Computed values

- monoclinic Y2O3, hafnium substituting for yttrium, site 4i at 0.47 0 0.19, in the growth that favours it most: r2SCAN with HSE06 band edges formation energy with Fermi level in mid gap -1.32 eV
- Y4Hf3O12 (P-1), Nb on Hf's site, site 2i at 0.49 0.99 0.75: r2SCAN with HSE06 band edges zero phonon line (hole capture at charge 0) 4.21 eV, relaxation energy (hole capture at charge 0) 1.08 eV, mean phonon energy (hole capture at charge 0) 71 meV, lower bound on the Huang Rhys factor (hole capture at charge 0) 15.1, classical barrier to nonradiative capture (hole capture at charge 0) 2.27 eV, emission peak if radiative (hole capture at charge 0) 3.13 eV